Sr2ScO3F (P4/nmm); DFT (PBEsol); incompressibility: 103 GPa
Ti2ZnAl3 intermetallic (P63/mmc); DFT (PBEsol); incompressibility: 120 GPa
Ni6Pd2Sn3Sb (Pmm2); PET-OMat-S (machine-learned potential); incompressibility: 124 GPa
Ta3Nb4CN6 (I4mm); MACE-MPA-0 (machine-learned potential); incompressibility: 306 GPa